Computed values

gas-phase reaction TiBr4 + H2O2 → Ti(OOH)Br3 + HBr / r2SCAN-D4//ωB97X-D3(BJ) (remark: the same calculation in ωB97M-V missed its lab check on activation energies) / activation enthalpy ΔH‡ at 298 K for the singlet pathway from isolated reactants: -2.9 kJ/mol
gas-phase reaction TaF4(NHMe) → TaHF4 + HN=CH2 / ωB97M(2)//PBE0-D3(BJ) (remark: not checked against measurements; the saddle lies below the separated products) / ΔH‡ (298 K), one step: 198.1 kJ/mol
gas-phase protolysis Rh(Me-amd)(CO)2 + CH3OH → Rh(CH3O)(CO)2 + HMe-amd, HMe-amd: N,N'-dimethylacetamidine, Me-amd: N,N'-dimethylacetamidinate / ωB97M-V//ωB97X-D3(BJ) (remark: this method missed its lab check on activation energies; the saddle lies below the separated products) / activation enthalpy ΔH‡ at 298 K for the singlet pathway from isolated reactants: 15.0 kJ/mol
gas-phase reaction IrCp(chd) + NH3 → Ir(NH2)(chd) + CpH, chd: 1,3-cyclohexadiene / ωB97M-V//PBE0-D3(BJ) (remark: not checked against measurements; the saddle lies below the separated products; the barrier from the reactants' complex may be much higher) / enthalpy of activation, ΔH‡, at T = 298 K for a single step, with separated reactants as the zero of enthalpy: 175.6 kJ/mol / one-step Gibbs activation energy at 298 K and 1 bar with respect to the free reactants: 221 kJ/mol / one-step Gibbs activation energy at 500 K and 1 bar with respect to the free reactants: 252 kJ/mol / one-step Gibbs activation energy at 700 K and 1 bar with respect to the free reactants: 283 kJ/mol